DFT results

PBEsol on HSE06 geometries predicts that Au on Si's site next to N on Si's site in diamond cubic Si (Fd-3m) (charge 0, spin 1, about C3v symmetry, nucleus: Si with 4 Si at 2.36 Å, 5.9 Å from the atom with the most spin, mean of 3 alike) (remark: the ground state is unsure) has a N↑ − N↓ in the atom's Voronoi cell of 0.021 electrons.